Computed values

unsupported (001) nanosheet comprising 2 cationic layers of t-HfO2 (P42/nmc), indexed on a 3.6 × 3.6 × 5.2 Å cell, in-plane lattice relaxed, with areas as cut, bare, held to its symmetry; HSE06 on r2SCAN+rVV10 geometries (remark: not checked against measurements); polymorph energy of the bulk from which the slab was cut, measured from the monoclinic (P21/c) bulk: 154.7 meV per cation
a free-standing (110) film of 8 cation layers cut from tetragonal (P42/nmc) Hf0.5Zr0.5O2, indexed on a 3.6 × 3.6 × 5.2 Å cell, Hf and Zr in alternate planes, with 2 H2O taken up on each face per 26 Å² cell; LDA on r2SCAN+rVV10 geometries (remark: not checked against measurements); polymorph energy of the bulk from which the slab was cut, measured from the monoclinic (P21/c) bulk: 84.7 meV per cation
polar o-phase (Pca21) ZrO2 (011) film with 8 layers of metal ions and vacuum on both sides, polar axis c, 1×2 cell, with 3 × (OH⁻ added on the positive face and H⁺ added on the negative face) per 76 Å² cell; one-shot HSE06 on r2SCAN+rVV10 orbitals and geometries (remark: not checked against measurements); polymorph energy of the bulk from which the slab was cut, measured from the monoclinic (P21/c) bulk: 62.4 meV per cation